threefold-coordinated Ge atom bonded to three Si atoms near the interface of strain-relaxed Si$_{0.75}$Ge$_{0.25}$(001) with SiO$_2$, 0.5 Å into the Si0.75Ge0.25 from interface 2, total charge 0, reaction: Ge• + H2O → Ge-OH + H / RPBE (remark: one path at one site in one model; the released atom ends up bonded, not free; an end point may not be fully relaxed; not checked against measurements) / E$_{IS}$ − E(DB⁰) − E(H$_2$O, gas): 0.13 eV / energy at the top of the minimum-energy path relative to the unreacted neutral dangling bond and isolated H$_2$O: 2.01 eV
a Si dangling bond (backed by two Si and one O) near the interface of HfO2 on Si(001), 0.6 Å into the Si from interface 2, the lower (001) face of Si against HfO2, total charge 0, reaction: Si• + H2O → Si-OH + H / HISS (remark: one path at one site in one model; the released atom ends up bonded, not free; an end point may not be fully relaxed; the path dips below its start; not checked against measurements) / E$_{IS}$ − E(DB⁰) − E(H$_2$O, gas): -0.29 eV